Simulation summary

| Crystal | Symmetry | System | Functional | D(E) averaged from about 0.2 eV below to about 0.2 eV above EF [states/eV per atom] |
|---|---|---|---|---|
| Cd1 Si1 Zn1 | No. 187 | under an applied pressure of 8 GPa | rSCAN | 0.295 |